First-principles data

a-Ge–O (33.3 at.% Ge and 66.7 at.% O) by r2SCAN+rVV10 (remark: a learned potential made the glass; this method failed its lab check; its conductivities tend to be low) → Allen-Feldman thermal conductivity (600 K) 0.634 W/(m K)
a-Ge₀.₁₃Si₀.₂Sb₀.₂₅Se₀.₄₂ by r2SCAN+rVV10 (remark: a learned potential made the glass; this method failed its lab check; its conductivities tend to be low) → Allen-Feldman thermal conductivity (600 K) 0.148 W/(m K)
amorphous Ge26Se38Te36 by r2SCAN+rVV10 (remark: a learned potential made the glass; this method failed its lab check; its conductivities tend to be low) → Allen-Feldman thermal conductivity (100 K) 0.117 W/(m K), Allen-Feldman thermal conductivity (150 K) 0.123 W/(m K), Allen-Feldman thermal conductivity (200 K) 0.125 W/(m K), Allen-Feldman thermal conductivity (250 K) 0.126 W/(m K), Allen-Feldman thermal conductivity (400 K) 0.127 W/(m K), Allen-Feldman thermal conductivity (500 K) 0.128 W/(m K)
a-Si₀.₄₄Ta₀.₃₂Zr₀.₂₄O₂.₁₆ by r2SCAN+rVV10 (remark: a learned potential made the glass; this method failed its lab check; its conductivities tend to be low) → Allen-Feldman thermal conductivity (100 K) 0.345 W/(m K), Allen-Feldman thermal conductivity (150 K) 0.462 W/(m K), Allen-Feldman thermal conductivity (200 K) 0.544 W/(m K), Allen-Feldman thermal conductivity (250 K) 0.605 W/(m K), Allen-Feldman thermal conductivity (400 K) 0.715 W/(m K), Allen-Feldman thermal conductivity (500 K) 0.755 W/(m K)
a-Ge₀.₁₇Te₀.₁₅Se₀.₆₈ by r2SCAN+rVV10 (remark: a learned potential made the glass; this method failed its lab check; its conductivities tend to be low) → Allen-Feldman thermal conductivity (600 K) 0.127 W/(m K)
a-Sn₀.₅₉Al₀.₂₅Ga₀.₁₆O₁.₇₉₅ by r2SCAN+rVV10 (remark: a learned potential made the glass; this method failed its lab check; its conductivities tend to be low) → Allen-Feldman thermal conductivity (600 K) 1.00 W/(m K)
amorphous Si85Ca15 oxynitride with 52% N by r2SCAN+rVV10 (remark: a learned potential made the glass; this method failed its lab check; its conductivities tend to be low) → Allen-Feldman thermal conductivity (100 K) 0.448 W/(m K), Allen-Feldman thermal conductivity (150 K) 0.679 W/(m K), Allen-Feldman thermal conductivity (200 K) 0.849 W/(m K), Allen-Feldman thermal conductivity (250 K) 0.974 W/(m K), Allen-Feldman thermal conductivity (400 K) 1.20 W/(m K), Allen-Feldman thermal conductivity (500 K) 1.27 W/(m K)
a-Ge₀.₃₂Sb₀.₃₂Se₀.₃₆ by r2SCAN+rVV10 (remark: a learned potential made the glass; this method failed its lab check; its conductivities tend to be low) → Allen-Feldman thermal conductivity (100 K) 0.158 W/(m K), Allen-Feldman thermal conductivity (150 K) 0.166 W/(m K), Allen-Feldman thermal conductivity (200 K) 0.170 W/(m K), Allen-Feldman thermal conductivity (250 K) 0.171 W/(m K), Allen-Feldman thermal conductivity (400 K) 0.173 W/(m K), Allen-Feldman thermal conductivity (500 K) 0.174 W/(m K)